First-principles data

MN12-SX predicts that K2ZrPoO6 (P4/mmm) (P4/mmm order with 33% unlike pairs) has a calculated electronic band gap of 0.00 eV.
DFT-r2SCAN predicts that TiNbRu2Co2 (Imm2, orthorhombic) (biaxially strained by +1.5% in the (010) plane) has a maximum first-shell bond length around titanium of 3.009 Å and an out-of-plane strain normal to (010) of -1.310 %.
vdW-DF2 gives Cu2ZnGeSe4 (Pmn21) (-1.6% biaxial strain in the (100) plane) an E(ε) − E(0) of 3.614 meV/atom and a mean in-plane stress (negative in compression) of -1.432 GPa.
DFT-HSE06 predicts that NaFeF6 (R-3, rhombohedral) has a calculated electronic band gap of 3.26 eV.
PET-OMat-S (machine-learned potential) predicts that Ga4B2P5Sb (P3m1, trigonal) has a lowest optical phonon frequency at Γ (imaginary shown as negative) of 31.63 cm⁻¹.
DFT-r2SCAN gives V4Mn5 (I4/mmm) an average volume per atom of 11.6 Å³/atom.
DFT-r2SCAN gives Au2MgZn (P4/mmm, tetragonal) a mass density of 12.18 g cm⁻³, an avg. NN distance rNN of 2.762 Å, a unit cell dimension a of 3.243 Å, a unit-cell edge length c of 6.270 Å and an average distance from the Mg site to its 12 nearest neighbors of 2.937 Å.
rev-vdW-DF2 predicts that TiZrSnSe6 (P312, trigonal) has a lowest optical phonon frequency at Γ (imaginary shown as negative) of 37.26 cm⁻¹.
AM05 gives Pd2Sn (P63/mmc) an E_form of -0.56 eV per atom.
DFT-r2SCAN gives Zr2AgGa3 (R-3m) an E_form of -0.46 eV per atom.
DFT-PBEsol gives In4Al3N2As5 (R3m) an average volume per atom of 21.9 Å³/atom.
r2SCAN+rVV10 gives Ru2PtNiAl4 (P4mm) a DOS within ~0.2 eV of EF of 0.367 states/eV per atom.